DFT results

When PmRu2P2 (space group I4/mmm) is calculated with r²SCAN, the shear modulus is 95.7 GPa and the Young's modulus is 234 GPa.
When CaEuS2 (space group P4/mmm) is calculated with r²SCAN, the shear modulus is 42 GPa and the Young's modulus is 101 GPa.
When InI (space group Cmcm) is calculated with r²SCAN, the shear modulus is 9 GPa and the Young's modulus is 22 GPa.
When AlGeSbO6 (space group P312) is calculated with r²SCAN, the shear modulus is 157.7 GPa and the Young's modulus is 390 GPa.
We ran PBE on FeNiSi4 (space group R-3m) (NM calculation) and found that its shear modulus is 62 GPa and its Young's modulus is 165 GPa.
We ran r²SCAN on RbLa(CO3)2 (space group R-3m) and found that its shear modulus is 12 GPa and its Young's modulus is 32 GPa.
We ran PBE on PrPt3Be (space group P4mm) and found that its shear modulus is 47.9 GPa and its Young's modulus is 129 GPa.
When Fe4Al3CrO12 (space group R3) is calculated with r²SCAN+U, the shear modulus is 114 GPa and the Young's modulus is 293 GPa.
When SiP2 (space group Pmc21) is calculated with r²SCAN+rVV10, the shear modulus is 19 GPa and the Young's modulus is 46 GPa.
When Os2MnGa (space group Fm-3m) is calculated with r²SCAN, the shear modulus is 149 GPa and the Young's modulus is 377 GPa.
When NiHfS2 (space group Pnma) is calculated with r²SCAN, the shear modulus is 60 GPa and the Young's modulus is 153 GPa.
We ran r²SCAN on CsNbF3 (space group Pm-3m) and found that its shear modulus is 25 GPa and its Young's modulus is 66 GPa.
When EuAl2Ge2 (space group P-3m1) is calculated with r²SCAN, the shear modulus is 43.4 GPa and the Young's modulus is 106 GPa.
We ran r²SCAN on Rb2Au6Pb (space group P-3m1) and found that its shear modulus is 13 GPa and its Young's modulus is 36 GPa.
When Ba2ZnAs2 (space group Ibam) is calculated with r²SCAN, the shear modulus is 21.7 GPa and the Young's modulus is 55 GPa.
We ran PBE on TbB2C (space group Pbam) and found that its shear modulus is 140 GPa and its Young's modulus is 333 GPa.
When V3CO3 (space group Pm-3m) is calculated with PBE, the shear modulus is 146 GPa and the Young's modulus is 368 GPa.
When AgHg2AlS4 (space group I-4) is calculated with r²SCAN+rVV10, the shear modulus is 16 GPa and the Young's modulus is 44 GPa.
When KTaV2O8 (space group R-3) (no spin) is calculated with r²SCAN, the shear modulus is 22 GPa and the Young's modulus is 46 GPa.
We ran r²SCAN+rVV10 on LiHo(CN2)2 (space group Pnma) and found that its shear modulus is 13.4 GPa and its Young's modulus is 36.8 GPa.
We ran r²SCAN on LuAu (space group Cmcm) and found that its shear modulus is 20 GPa and its Young's modulus is 57 GPa.
We ran r²SCAN on LaYSi4 (space group I-4m2) and found that its shear modulus is 33 GPa and its Young's modulus is 87 GPa.
When Ti2In (space group P-3m1) is calculated with r²SCAN, the shear modulus is 54 GPa and the Young's modulus is 139 GPa.
When Ti2CO (space group Fd-3m) is calculated with r²SCAN, the shear modulus is 149 GPa and the Young's modulus is 371 GPa.
We ran PBE on LaZn2 (space group P6/mmm) and found that its shear modulus is 22 GPa and its Young's modulus is 58 GPa.
We ran PBE on YCuZnSi2 (space group I-4m2) and found that its shear modulus is 48 GPa and its Young's modulus is 125 GPa.
We ran r²SCAN+rVV10 on NaTl2BiF6 (space group C2/c) and found that its shear modulus is 16 GPa and its Young's modulus is 41 GPa.
We ran r²SCAN on ThB2C (space group R-3m) and found that its shear modulus is 129 GPa and its Young's modulus is 314 GPa.
When LuBi2O4I (space group P4/mmm) is calculated with PBE, the shear modulus is 37 GPa and the Young's modulus is 93 GPa.
We ran r²SCAN on ZrNbGe (space group I4/mmm) and found that its shear modulus is 67 GPa and its Young's modulus is 175 GPa.
When KGdTe4 (space group P4/nbm) is calculated with r²SCAN, the shear modulus is 17.7 GPa and the Young's modulus is 44 GPa.
When GdGa3 (space group Pm-3m) is calculated with r²SCAN, the shear modulus is 45 GPa and the Young's modulus is 111 GPa.